First-principles data

At the r²SCAN+rVV10 level, NaCsSe (#129) shows a field gradient Vzz (Cs) of 1.17 ×10²¹ V/m², a field gradient's asymmetry (Cs) of 0.00, a quadrupole coupling size (Cs) of 0.097 MHz, a highest NQR line (Cs) of 0.021 MHz, a field gradient Vzz (Na) of 0.38 ×10²¹ V/m² and a field gradient's asymmetry (Na) of 0.00.
According to r²SCAN, Ga3PdBa3 (#63) has an absorption of a small sphere in water (400 to 700 nm) of 18 μm²/μm³ and an absorption of a small sphere in water (700 to 1350 nm) of 6.5 μm²/μm³.